r2SCAN+rVV10 run on methylated silica glass (SiCOH) with three Si atoms for every two methyl groups (simulation cell Si27C18O45H54), one CH4 molecule, at one cell's lowest site, centred 2.58 Å from the nearest atom of the undisturbed glass, closest contact H to H 2.34 Å, at rest (remark: the glass is a bond-switching model) finished: 7th highest harmonic frequency of the guest (host atoms fixed) = 1320 cm⁻¹, 8th highest harmonic frequency of the guest (host atoms fixed) = 1320 cm⁻¹, 9th highest harmonic frequency of the guest (host atoms fixed) = 1310 cm⁻¹, 10th highest harmonic frequency of the guest (host atoms fixed) = 250 cm⁻¹, 11th highest harmonic frequency of the guest (host atoms fixed) = 220 cm⁻¹, 12th highest harmonic frequency of the guest (host atoms fixed) = 180 cm⁻¹
r2SCAN+rVV10 run on densified amorphous SiO2 network, one NH3 molecule, at one cell's lowest site, centred 2.89 Å from the nearest atom of the undisturbed glass, closest contact H to O 2.24 Å, at rest (remark: the glass is a bond-switching model) finished: 7th highest harmonic frequency of the guest (host atoms fixed) = 340 cm⁻¹, 8th highest harmonic frequency of the guest (host atoms fixed) = 320 cm⁻¹, 9th highest harmonic frequency of the guest (host atoms fixed) = 200 cm⁻¹, 10th highest harmonic frequency of the guest (host atoms fixed) = 140 cm⁻¹, 11th highest harmonic frequency of the guest (host atoms fixed) = 120 cm⁻¹
r2SCAN+rVV10 run on organosilicate glass (SiCOH) with CH2 as a quarter of its bridges (modelled as Si32C16O48H32), one CO2 molecule, at one cell's bottleneck, in a ring of 8 Si, 2 C and 6 O atoms, centred 2.06 Å from the nearest atom of the undisturbed glass, closest contact C to H 2.25 Å, at the transition state (remark: the glass is a bond-switching model) finished: highest harmonic vibrational wavenumber of the guest in the rigid glass = 2410 cm⁻¹, 2nd largest harmonic wavenumber of the guest species with the host immobilized = 1350 cm⁻¹, ω_harm of the guest (3rd highest mode, fixed host) = 630 cm⁻¹, 4th highest harmonic frequency of the guest (host atoms fixed) = 620 cm⁻¹, 5th highest harmonic frequency of the guest (host atoms fixed) = 290 cm⁻¹, 6th highest harmonic frequency of the guest (host atoms fixed) = 210 cm⁻¹
r2SCAN+rVV10 run on borophosphosilicate glass with three B and two P to 14 Si (modelled as Si28B6P4O75), one H2O molecule, at one cell's lowest site, centred 2.32 Å from the nearest atom of the undisturbed glass, closest contact H to O 1.54 Å, at rest (remark: the glass is a bond-switching model) finished: 7th highest harmonic frequency of the guest (host atoms fixed) = 470 cm⁻¹, 8th highest harmonic frequency of the guest (host atoms fixed) = 370 cm⁻¹, 9th highest harmonic frequency of the guest (host atoms fixed) = 210 cm⁻¹
r2SCAN+rVV10 run on amorphous hydrogenated silicon carbonitride (a-SiCN:H) containing 21 at.% hydrogen (Si46N32C26H28 model), one H2O molecule, at one cell's lowest site, centred 2.06 Å from the nearest atom of the undisturbed glass, closest contact H to N 1.80 Å, at rest (remark: the glass is a bond-switching model; for the intact gas, which may also react with the glass) finished: 7th highest harmonic frequency of the guest (host atoms fixed) = 190 cm⁻¹, 8th highest harmonic frequency of the guest (host atoms fixed) = 150 cm⁻¹, 9th highest harmonic frequency of the guest (host atoms fixed) = 110 cm⁻¹
r2SCAN+rVV10 run on SiO2 glass with six Si atoms per OH group (represented by Si36O75H6), one CO2 molecule, at one cell's lowest site, centred 2.77 Å from the nearest atom of the undisturbed glass, closest contact O to H 2.69 Å, at rest (remark: the glass is a bond-switching model) finished: 7th highest harmonic frequency of the guest (host atoms fixed) = 100 cm⁻¹, 8th highest harmonic frequency of the guest (host atoms fixed) = 70 cm⁻¹, 9th highest harmonic frequency of the guest (host atoms fixed) = 60 cm⁻¹
r2SCAN+rVV10 run on PSG with a 1:8 P:Si atomic ratio (modeled as Si32P4O74), one NH3 molecule, at one cell's bottleneck, in a ring of 8 Si and 8 O atoms, centred 1.89 Å from the nearest atom of the undisturbed glass, closest contact H to O 1.95 Å, at the transition state (remark: the glass is a bond-switching model; a lower path may be missing) finished: highest harmonic vibrational wavenumber of the guest in the rigid glass = 3570 cm⁻¹, 2nd largest harmonic wavenumber of the guest species with the host immobilized = 3530 cm⁻¹, ω_harm of the guest (3rd highest mode, fixed host) = 3420 cm⁻¹, 4th highest harmonic frequency of the guest (host atoms fixed) = 1670 cm⁻¹, 5th highest harmonic frequency of the guest (host atoms fixed) = 1650 cm⁻¹, 6th highest harmonic frequency of the guest (host atoms fixed) = 1210 cm⁻¹
r2SCAN+rVV10 run on amorphous silicon oxycarbide with 9% C and no H (modelled as Si42C10O64), one H2O molecule, at one cell's bottleneck, in a ring of 9 Si and 9 O atoms, centred 2.36 Å from the nearest atom of the undisturbed glass, closest contact H to O 1.71 Å, at the transition state (remark: the glass is a bond-switching model; for the intact gas, which may also react with the glass) finished: highest harmonic vibrational wavenumber of the guest in the rigid glass = 3830 cm⁻¹, 2nd largest harmonic wavenumber of the guest species with the host immobilized = 3760 cm⁻¹, ω_harm of the guest (3rd highest mode, fixed host) = 1610 cm⁻¹, 4th highest harmonic frequency of the guest (host atoms fixed) = 470 cm⁻¹, 5th highest harmonic frequency of the guest (host atoms fixed) = 400 cm⁻¹, 6th highest harmonic frequency of the guest (host atoms fixed) = 340 cm⁻¹
r2SCAN+rVV10 run on amorphous SiOCN (hydrogen content 11 at.%, cell composition Si40O40N18C10H14), one CO2 molecule, at one cell's bottleneck, in a ring of 8 Si, 1 C, 1 N and 6 O atoms, centred 1.93 Å from the nearest atom of the undisturbed glass, closest contact O to O 2.40 Å, at the transition state (remark: the glass is a bond-switching model; for the intact gas, which may also react with the glass) finished: 7th highest harmonic frequency of the guest (host atoms fixed) = 180 cm⁻¹, 8th highest harmonic frequency of the guest (host atoms fixed) = 150 cm⁻¹
r2SCAN+rVV10 run on fluorinated silica glass (SiOF) at 7 at.% F (simulated as Si36F8O68), one HCl molecule, at one cell's lowest site, centred 3.23 Å from the nearest atom of the undisturbed glass, closest contact H to F 2.10 Å, at rest (remark: the glass is a bond-switching model) finished: highest harmonic vibrational wavenumber of the guest in the rigid glass = 2880 cm⁻¹, 2nd largest harmonic wavenumber of the guest species with the host immobilized = 290 cm⁻¹, ω_harm of the guest (3rd highest mode, fixed host) = 240 cm⁻¹, 4th highest harmonic frequency of the guest (host atoms fixed) = 70 cm⁻¹, 5th highest harmonic frequency of the guest (host atoms fixed) = 60 cm⁻¹, 6th highest harmonic frequency of the guest (host atoms fixed) = 40 cm⁻¹
r2SCAN+rVV10 run on amorphous Si4O5N2, one Cl2 molecule, at one cell's lowest site, centred 2.42 Å from the nearest atom of the undisturbed glass, closest contact Cl to O 2.84 Å, at rest (remark: a learned potential made the glass; for the intact gas, which may also react with the glass) finished: highest harmonic vibrational wavenumber of the guest in the rigid glass = 510 cm⁻¹, 2nd largest harmonic wavenumber of the guest species with the host immobilized = 200 cm⁻¹, ω_harm of the guest (3rd highest mode, fixed host) = 170 cm⁻¹, 4th highest harmonic frequency of the guest (host atoms fixed) = 150 cm⁻¹, 5th highest harmonic frequency of the guest (host atoms fixed) = 100 cm⁻¹, 6th highest harmonic frequency of the guest (host atoms fixed) = 80 cm⁻¹
r2SCAN+rVV10 run on methylated silica glass (SiCOH) with three Si atoms per methyl group (simulation cell Si30C10O55H30), one CH4 molecule, at one cell's bottleneck, centred 1.53 Å from the nearest atom of the undisturbed glass, closest contact H to H 2.12 Å, at the transition state (remark: the glass is a bond-switching model; a lower path may be missing) finished: 7th highest harmonic frequency of the guest (host atoms fixed) = 1340 cm⁻¹, 8th highest harmonic frequency of the guest (host atoms fixed) = 1320 cm⁻¹, 9th highest harmonic frequency of the guest (host atoms fixed) = 1320 cm⁻¹, 10th highest harmonic frequency of the guest (host atoms fixed) = 360 cm⁻¹, 11th highest harmonic frequency of the guest (host atoms fixed) = 280 cm⁻¹, 12th highest harmonic frequency of the guest (host atoms fixed) = 250 cm⁻¹
r2SCAN+rVV10 run on a-SiC:H with 42 at.% H (modeled as Si40C44H60), one CH4 molecule, at one cell's lowest site, centred 2.2 Å from the nearest atom of the undisturbed glass, closest contact H to H 1.89 Å, at rest (remark: the glass is a bond-switching model) finished: highest harmonic vibrational wavenumber of the guest in the rigid glass = 3170 cm⁻¹, 2nd largest harmonic wavenumber of the guest species with the host immobilized = 3150 cm⁻¹, ω_harm of the guest (3rd highest mode, fixed host) = 3130 cm⁻¹, 4th highest harmonic frequency of the guest (host atoms fixed) = 3020 cm⁻¹, 5th highest harmonic frequency of the guest (host atoms fixed) = 1540 cm⁻¹, 6th highest harmonic frequency of the guest (host atoms fixed) = 1540 cm⁻¹
r2SCAN+rVV10 run on amorphous SiBCN with 8% H (modelled as Si28B24N54C8H10), one H2 molecule, at one cell's lowest site, centred 3.01 Å from the nearest atom of the undisturbed glass, closest contact H to N 2.64 Å, at rest (remark: the glass is a bond-switching model; for the intact gas, which may also react with the glass) finished: highest harmonic vibrational wavenumber of the guest in the rigid glass = 4270 cm⁻¹, 2nd largest harmonic wavenumber of the guest species with the host immobilized = 350 cm⁻¹, ω_harm of the guest (3rd highest mode, fixed host) = 330 cm⁻¹, 4th highest harmonic frequency of the guest (host atoms fixed) = 220 cm⁻¹, 5th highest harmonic frequency of the guest (host atoms fixed) = 190 cm⁻¹, 6th highest harmonic frequency of the guest (host atoms fixed) = 120 cm⁻¹
r2SCAN+rVV10 run on a-Si:H with C_H = 10 at.% (simulation cell: H12Si108), one H2O molecule, at one cell's bottleneck, in a ring of 8 Si atoms, centred 1.77 Å from the nearest atom of the undisturbed glass, closest contact O to Si 1.91 Å, at the transition state (remark: a learned potential made the glass; bonds of the glass change; for the intact gas, which may also react with the glass; a lower path may be missing) finished: highest harmonic vibrational wavenumber of the guest in the rigid glass = 3070 cm⁻¹, 2nd largest harmonic wavenumber of the guest species with the host immobilized = 2990 cm⁻¹, ω_harm of the guest (3rd highest mode, fixed host) = 1410 cm⁻¹, 4th highest harmonic frequency of the guest (host atoms fixed) = 780 cm⁻¹, 5th highest harmonic frequency of the guest (host atoms fixed) = 630 cm⁻¹, 6th highest harmonic frequency of the guest (host atoms fixed) = 410 cm⁻¹
r2SCAN+rVV10 run on amorphous Al3O3N, one He atom, at one cell's lowest site, centred 2.26 Å from the nearest atom of the undisturbed glass, closest contact He to O 2.33 Å, at rest (remark: a learned potential made the glass) finished: highest harmonic vibrational wavenumber of the guest in the rigid glass = 510 cm⁻¹, 2nd largest harmonic wavenumber of the guest species with the host immobilized = 310 cm⁻¹, ω_harm of the guest (3rd highest mode, fixed host) = 240 cm⁻¹